## near-interface Ga_Hf in an a-HfO2/a-InGaZnO4 stack, within a-HfO2, 5.9 Å beyond interface 2, first shell of 7 O
TASK results
remark: one site in one model; a metastable level in HSE06; the glass itself may hold the carrier; involves a charge at which the stack's own anions bond to each other; the same calculation in HSE06 missed its lab check
thermodynamic charge-state transition energy (+1/0) measured from the valence band top of amorphous InGaZnO4: 0.88 eV

## C on O's site with added H near the interface of amorphous SiO2 on amorphous InGaZnO4 (model 2), distance from interface 2 into the amorphous InGaZnO4: 3.4 Å
TASK results
remark: one site in one model; a metastable level in HSE06; the same calculation in HSE06 missed its lab check
thermodynamic charge-state transition energy (0/-1) measured from the valence band top of amorphous InGaZnO4: 1.13 eV